Computed values

Q: What does PBEsol give for CrZrCN (No. 123) (remark: not the ground state)?
A: The magnetic moment is 0.6 μB per atom.